Simulation summary

ordered CdSe0.75S0.25 (Amm2) by WC (remark: doubtful: it includes the strain energy of another functional's geometry) -> energy of mixing ΔE_mix (reference states: CdS and CdSe, both in space group P42/mnm) 4.322 meV per atom